Calculated properties

Compound	Symmetry	Method	Remark	Alloy formation enthalpy from the I4/mcm parent compounds Ir3Ge and Ir3Sn [meV/atom]
Ir6SnGe	I-42m	r²SCAN	doubtful: the cell and its end members may not have kept one structure	31.02